Simulation summary

At the DFT (r2SCAN) level, the (110) surface of Zr2TaRh (P4/mmm) (9.3 Å film) shows a surface energy of 1.92 J/m².
According to SG4, the (100) surface of LaRuGe3 (I4mm) (8.8 Å film) (remark: doubtful: it includes the strain energy of another functional's geometry) has a surface energy of 1.33 J/m².
At the hybrid DFT (HSE06) level, the orthorhombic NiCoFe (001) surface (Pnma) (11.2 Å film) (remark: doubtful: it includes the strain energy of another functional's geometry) shows a surface energy of 1.49 J/m².
At the HSEsol level, the trigonal W$_2$C (11$\bar{2}$0) surface (P$\bar{3}$1m) (5.2 Å film) (remark: doubtful: it includes the strain energy of another functional's geometry) shows a surface energy of 3.78 J/m².
At the DFT (LDA) level, the orthorhombic Ag$_2$O$_3$ (110) surface (Fdd2) (8.1 Å film) (remark: doubtful: it includes the strain energy of another functional's geometry) shows a surface energy of 1.00 J/m².
At the PBEsol+D3(BJ) level, the orthorhombic CdBeSe$_2$ (110) surface (Pmc2$_1$) (13.5 Å film) (remark: doubtful: it includes the strain energy of another functional's geometry) shows a surface energy of 0.57 J/m².
At the revTPSS level, the hexagonal BiBaLi (11$\bar{2}$0) surface (P6$_3$/mmc) (9.9 Å film) (remark: doubtful: it includes the strain energy of another functional's geometry) shows a surface energy of 0.62 J/m².
According to SevenNet-0 (machine-learned potential), the tetragonal IrLaGe$_2$Si (100) surface (I4mm) (6.6 Å film) has a surface energy of 0.88 J/m².
According to DFT-PBEsol, the monoclinic Cu$_3$Ni$_7$ (100) surface (C2/m) (12.3 Å film) has a surface energy of 2.44 J/m².
According to OFR2, the orthorhombic InCuS$_2$ (010) surface (Pna2$_1$) (15.5 Å film) (remark: doubtful: it includes the strain energy of another functional's geometry) has a surface energy of 0.49 J/m².
At the DFT-PBEsol level, the monoclinic In$_2$Zn$_4$Zr$_3$ (010) surface (C2/m) (8.8 Å film) shows a surface energy of 1.58 J/m².
At the DFT (r2SCAN) level, the monoclinic SbTeSe (100) surface (C2/m) (6.3 Å film) shows a surface energy of 0.17 J/m².
At the DFT (r2SCAN) level, the tetragonal HfSc$_2$Mg (110) surface (P4/mmm) (9.0 Å film) shows a surface energy of 1.28 J/m².
At the PBEsol+D3 level, the (11-20) surface of CsO3Br (R3m) (12.9 Å film) (remark: doubtful: it includes the strain energy of another functional's geometry) shows a surface energy of 0.36 J/m².
According to HISS, the monoclinic RbSb$_2$ (110) surface (C2/m) (8.0 Å film) (remark: doubtful: it includes the strain energy of another functional's geometry) has a surface energy of 0.35 J/m².
At the hybrid DFT (HSE06) level, the cubic IrGe$_2$ (110) surface (Fm$\bar{3}$m) (16.7 Å film) (remark: doubtful: it includes the strain energy of another functional's geometry) shows a surface energy of 1.14 J/m².
At the DFT (r2SCAN) level, the trigonal CaMg$_2$PBi (11$\bar{2}$0) surface (P3m1) (6.7 Å film) shows a surface energy of 0.72 J/m².
According to TM, the orthorhombic AlAg (001) surface (Pmmn) (18.9 Å film) (remark: doubtful: it includes the strain energy of another functional's geometry) has a surface energy of 1.80 J/m².
At the WC level, the tetragonal Ni$_2$PdSc$_3$ (110) surface (P4/mmm) (4.5 Å film) (remark: doubtful: it includes the strain energy of another functional's geometry) shows a surface energy of 1.49 J/m².
According to BEEF-vdW, the (100) surface of Ag5F4Br (I4/m) (11.7 Å film) (remark: doubtful: it includes the strain energy of another functional's geometry) has a surface energy of 0.28 J/m².
According to DFT (LDA), the orthorhombic NiPt$_6$Mn$_2$ (001) surface (Fmmm) (17.4 Å film) (remark: not the ground state; doubtful: it includes the strain energy of another functional's geometry) has a surface energy of 2.59 J/m².
At the DFT-PBEsol level, the orthorhombic AlFe (001) surface (Imma) (8.2 Å film) shows a surface energy of 1.89 J/m².
At the SOGGA level, the orthorhombic YGe$_2$NbO$_6$ (010) surface (Amm2) (9.3 Å film) (remark: doubtful: it includes the strain energy of another functional's geometry) shows a surface energy of 0.60 J/m².
According to HISS, the tetragonal Ga$_3$Mn$_2$ (100) surface (P4/m) (9.0 Å film) (remark: doubtful: it includes the strain energy of another functional's geometry) has a surface energy of 0.75 J/m².